Cu substituting for Ti at the Σ5 (310)[001] symmetric tilt grain boundary in rock-salt TiN (substituting on the most compressed Ti site, one solute atom per 0.57 nm²) was studied in r2SCAN (remark: not checked against measurements; the solute relaxes over 1 Å off that site), where its segregation energy relative to a substitutional site in bulk TiN (negative = favorable segregation) equals -0.11 eV.